Calculated properties

rev-vdW-DF2 gives the reaction SiH2F* → SiHF* + H* on Pt(111) (remark: this method missed its lab check; the saddle is mainly another motion than the bond's breaking) an activation energy from the adsorbed reactant of 0.02 eV.